Task: estimate the r²SCAN on r²SCAN+rVV10 geometries result for a surface Ga atom (bonded to 3 As, and to F of the adsorbate; 0.2 Å below the adsorbate-free surface's top heavy atom) beside reacted XeF2 (split into Xe (with no bond to the surface), F (on Ga) and F (on As)) on bare GaAs(110) surface (surface coverage 0.74 nm⁻²) (remark: other products may be lower).
Answer: ground-state q_Bader(Ga) 1.07 e and atoms-in-molecules (AIM) charge on Ga with the core vacancy present and its charge counted 1.09 e

Q: What does r²SCAN on r²SCAN+rVV10 geometries give for a surface Ga atom (bonded to 3 O, and to Cl of the adsorbate; 0.2 Å below the adsorbate-free surface's top heavy atom; one of 2 alike) beside reacted AlCl3 (split into AlCl2 (on Ga and O) and Cl (on Ga)) on clean β-Ga2O3(010) surface (surface coverage 0.73 nm⁻²) (remark: the surface is metastable, as it has a lower form; other products may be lower)?
A: The ground-state q_Bader(Ga) is 1.82 e, the atoms-in-molecules (AIM) charge on Ga with the core vacancy present and its charge counted is 2.19 e and the initial-state Ga 2p3/2 CLS range over like atoms (max − min) is 0.12 eV.

Task: estimate the r²SCAN on r²SCAN+rVV10 geometries result for a surface Ga atom (bonded to 3 N, and to C of the adsorbate; 0.1 Å above the adsorbate-free surface's top heavy atom) beside intact adsorbed AlEt3 on bare GaN(10-10) surface (surface coverage 1.01 nm⁻²) (remark: at best metastable, as a reacted form is lower).
Answer: ground-state q_Bader(Ga) 1.54 e and atoms-in-molecules (AIM) charge on Ga with the core vacancy present and its charge counted 1.81 e